Calculated properties

Crystal & Case & Functional & Remark & ¹⁷O quadrupole coupling C_Q (eQV_zz/h) [MHz] \\
\hline
amorphous InGaO_x (In/Ga = 3/1) & O atom (bonded to 3 In; to 4 In without the defect; 2.70 Å from the defect) at an O vacancy holding one H (charge +1; as H on metal; the missing O was bonded to 3 In and 1 Ga; nearest metals In at 2.0 Å, In at 2.1 Å, Ga at 2.1 Å, In at 2.7 Å and Ga at 3.7 Å) & LAK on r2SCAN geometries & such values missed their lab check; a learned potential made the glass & 6.11 \\